Ge₃S₂Se₃Sn₂ (Cm, no. 8), neutral Ge_Se (site 3 of 3), 30-site supercell / r2SCAN meta-GGA / calculated gap between filled and empty levels: 0.000 eV
Ir₂Te₄Zn (I4₁/amd, no. 141), Ga_Zn, 1/4 substitution / DFT-LDA / calculated gap between filled and empty levels: 0.000 eV
Sb₂SnTe₄ (R-3m, no. 166), Co_Sb, 1/8 substitution / DFT-LDA / calculated gap between filled and empty levels: 0.045 eV
Pb₄SeSnTe₄ (I4mm, no. 107), neutral v_Te (site 1 of 4), 30-site supercell / HSE06 hybrid DFT / calculated gap between filled and empty levels: 0.000 eV
Ga₁₉N₉P₁₂Pb₂ (P1, no. 1), distant pair / HSE06 hybrid DFT / calculated gap between filled and empty levels: 0.000 eV
AlInO₂ (R-3m, no. 166) / WC / calculated gap between filled and empty levels: 0.000 eV
As (P-3m1, no. 164) / optB88-vdW / calculated gap between filled and empty levels: 0.000 eV
MgS (P42/mnm), P substituting for S, 1 in 16 / DD-r²SCANH / calculated gap between filled and empty levels: 2.864 eV / net spin moment of the cell: 1 μB / largest spin moment on one atom: 0.340 μB